DFT results

When a top Zn atom (originally bonded to 3 O) carrying 1 SCH3 (the surface has 1 H on its O atoms) on bare wz-ZnO(10-10) (1.34 nm^2 surface supercell) is calculated with r²SCAN+rVV10, the atomic charge of Zn from Bader analysis is 1.20 e, the total Bader charge of the ligands is -0.42 e, the displacement of the Zn atom away from the surface is 0.43 Å, the bond length from the Zn atom to its nearest bonded surface atom is 1.95 Å and the remaining surface coordination of the Zn atom, ligands excluded is 3.